With PBEsol ΔSCF on r2SCAN+rVV10 geometries, we obtain for a surface O atom (bonded to H and Si, and to Hf of the adsorbate; level with the adsorbate-free surface's top heavy atom) beside the adsorbed product of the step Hf-O-H* + SiH3(NiPr2) → Hf-O-SiH3* + HNiPr2 (earlier: HfCl4 binds at O-H and loses Cl as HCl, then H2O replaces the grafted group's Cl with OH, releasing HCl (three times)) on α-cristobalite SiO2(101) with 4.9 single silanols per nm² (coverage 0.61 per nm²) (remark: its lab check passed, but had no case like this; the product may have lower forms) a core-level O 1s binding energy (from the vacuum level of the adsorbate-free surface, calibrated to one measured line) of 539.58 eV and a core-level O 1s binding-energy shift (relative to the substrate's own line) of 1.64 eV.
With r2SCAN ΔSCF on r2SCAN+rVV10 geometries, we obtain for a surface O atom (bonded to 3 Hf, and to Hf of the adsorbate; 1.3 Å below the adsorbate-free surface's top heavy atom) beside the adsorbed product of the step O-Hf(NEt2)3* + H2O → O-Hf(NEt2)2(OH)* + HNEt2 (earlier: Hf(NEt2)4 binds at O-H and loses NEt2 as HNEt2) on hydroxylated (-111) surface of monoclinic HfO2 with 2.3 terminal and 2.3 bridging OH groups per nm² (adsorbed at an areal density of 0.76/nm²) (remark: its lab check passed, but had no case like this; the product may have lower forms) a core-level O 1s binding energy (from the vacuum level of the adsorbate-free surface, calibrated to one measured line) of 535.09 eV, a core-level O 1s binding-energy shift (relative to the substrate's own line) of -0.12 eV, an initial-state part of the O 1s shift (relative to the substrate's own line) of -0.15 eV and a final-state (screening) part of the O 1s shift (relative to the substrate's own line) of 0.03 eV.
Calculations on a surface O atom (bonded to 2 Al, and to Mo of the adsorbate; accepting an H bond from O; 0.1 Å above the adsorbate-free surface's top heavy atom) beside the adsorbed product of the step O-H* + Mo(NtBu)2(NMe2)2 → O-Mo(NtBu)2(NMe2)* + HNMe2 on hydroxyl-terminated α-Al2O3(0001) at a bridging OH coverage of 15.3 nm⁻² (adsorbed at an areal density of 0.73/nm²) with HSE06 ΔSCF on r2SCAN+rVV10 geometries (remark: its lab check passed, but had no case like this; the product may have lower forms) yield a core-level O 1s binding energy (from the vacuum level of the adsorbate-free surface, calibrated to one measured line) of 534.25 eV and a core-level O 1s binding-energy shift (relative to the substrate's own line) of 0.09 eV.